Relaxed structures from a DFT study of the aqueous cleavage of the Sn-O bond of SnF3-OSn(OH)3 (a cluster model of SnO2) by H3PO4; 3 further explicit waters

They can include metastable forms and fragments. Learned potentials proposed many of the starting structures.

The reactants' complex (3 F, 12 H, 11 O, 1 P and 2 Sn atoms, singlet), relaxed in B3LYP-D4 in a continuum of water:
29
pbc="F F F"
O -1.612 -1.439 0.677
Sn -0.021 -2.059 -0.356
O 0.597 -3.807 -1.044
O -1.441 -2.192 -1.985
O 0.592 -0.298 -1.267
Sn -0.558 1.44 -1.82
F 0.545 1.599 -3.461
F 0.838 2.514 -0.835
F -1.577 3.108 -2.156
O -0.345 1.917 2.195
P 1.022 1.397 2.486
O 1.127 -0.083 2.93
O 1.997 1.583 1.265
O 1.687 2.115 3.732
O -1.896 0.191 -2.69
O -1.597 1.207 0.05
O 1.262 -1.9 1.211
H -1.432 -1.435 1.632
H 1.329 -4.15 -0.503
H -1.71 -1.257 -2.339
H 1.492 -0.052 -0.985
H 1.189 -0.816 2.189
H 1.576 1.978 0.448
H 1.586 3.084 3.743
H -2.813 0.478 -2.543
H -1.766 0.247 0.275
H -1.104 1.558 0.867
H 2.164 -2.213 1.028
H -1.132 -2.715 -2.744

The products' complex (3 F, 12 H, 11 O, 1 P and 2 Sn atoms, singlet), relaxed in B3LYP-D4 in a continuum of water:
29
pbc="F F F"
O -0.267 -1.347 3.865
Sn -0.317 -0.779 1.972
O -2.445 -0.318 1.906
O 1.792 -1.13 1.709
O 0.148 1.174 1.886
Sn 1.386 0.481 -1.738
F 3.101 1.044 -2.558
F 0.757 -0.577 -3.336
F 0.493 2.09 -2.574
O -0.467 0.069 -0.845
P -1.867 0.175 -1.501
O -1.868 -0.783 -2.763
O -3.001 -0.173 -0.605
O -2.041 1.658 -2.025
O 2.175 -1.122 -0.79
O 1.715 1.765 -0.048
O -0.686 -2.362 0.846
H -1.145 -1.301 4.278
H -2.709 0.499 2.364
H 2.037 -1.135 0.701
H -0.644 1.738 1.84
H -0.984 -0.831 -3.204
H -2.76 -0.237 0.939
H -1.188 2.04 -2.354
H 3.086 -1.304 -1.074
H 1.101 1.561 0.752
H 2.628 1.784 0.286
H -0.4 -2.202 -0.069
H 2.372 -0.478 2.141

An intermediate (3 F, 12 H, 11 O, 1 P and 2 Sn atoms, singlet), relaxed in B3LYP-D4 in a continuum of water:
29
pbc="F F F"
O 0.188 1.449 -3.07
Sn -0.457 1.382 -1.169
O 1.343 2.466 -0.418
O -1.6 3.019 -1.328
O 0.768 -0.318 -0.777
Sn 1.906 -1.009 0.836
F 2.852 -2.259 -0.368
F 3.112 0.553 0.421
F 2.984 -1.594 2.381
O 0.383 -2.322 1.266
P -1.12 -2.356 0.907
O -1.712 -3.652 1.595
O -1.85 -1.167 1.638
O -1.433 -2.401 -0.552
O 0.941 0.372 2.177
O -2.005 -0.093 -1.646
O -1.031 1.179 0.796
H 0.883 0.79 -3.229
H 1.709 3.115 -1.045
H -1.523 3.414 -2.212
H 0.549 -1.048 -1.382
H -1.492 -3.762 2.537
H 0.147 0.834 1.725
H 2.096 1.884 -0.144
H 1.529 1.065 2.525
H -1.827 -1.017 -1.263
H -2.162 -0.206 -2.6
H -1.613 -0.246 1.296
H -1.566 1.929 1.102

An intermediate (3 F, 12 H, 11 O, 1 P and 2 Sn atoms, singlet), relaxed in B3LYP-D4 in a continuum of water:
29
pbc="F F F"
O -2.257 0.207 0.876
Sn -1.369 -0.592 -0.783
O -1.535 -2.61 0.118
O -2.982 -0.92 -1.903
O 0.5 -0.678 -0.129
Sn 1.255 -0.718 1.738
F 1.994 -0.654 3.578
F 2.859 -1.737 1.145
F 0.199 -2.406 2.14
O 2.137 1.147 1.348
P 2.006 1.927 0.023
O 2.269 0.913 -1.168
O 3.202 2.959 -0.053
O 0.727 2.678 -0.161
O -0.427 0.334 2.611
O -1.071 1.425 -1.555
O -0.406 -1.443 -2.608
H -2.695 1.052 0.686
H -0.953 -2.689 0.92
H -3.777 -0.628 -1.426
H 4.084 2.594 0.139
H 1.623 0.15 -1.036
H -0.218 1.248 2.869
H -2.43 -2.889 0.379
H -1.232 0.371 1.96
H -0.851 1.495 -2.5
H -0.367 1.954 -1.04
H 0.543 -1.248 -2.703
H -0.825 -1.24 -3.463

An intermediate (3 F, 12 H, 11 O, 1 P and 2 Sn atoms, singlet), relaxed in B3LYP-D4 in a continuum of water:
29
pbc="F F F"
O 1.712 -0.7 0.204
Sn 0.156 -1.967 0.177
O 0.367 -1.796 -2.013
O 1.109 -3.695 0.461
O -1.156 0.083 -0.107
Sn -0.657 2.023 1.151
F -0.366 3.766 2.029
F 1.164 1.406 1.736
F -2.44 2.596 0.495
O 0.227 2.565 -0.63
P 0.742 1.814 -1.877
O 1.052 2.885 -2.989
O -0.255 0.822 -2.41
O 2.116 1.134 -1.553
O -1.335 0.838 2.641
O -1.667 -2.696 -0.162
O -0.347 -1.543 2.258
H 2.01 0.345 -0.902
H 0.207 -0.873 -2.356
H 2.055 -3.553 0.628
H -1.066 0.332 -1.084
H 1.664 3.6 -2.738
H -2.085 -0.18 0.039
H -0.22 -2.386 -2.518
H -2.307 0.812 2.674
H 1.623 -0.055 0.942
H -1.934 -3.286 0.563
H 0.389 -1.663 2.883
H -0.759 -0.628 2.457
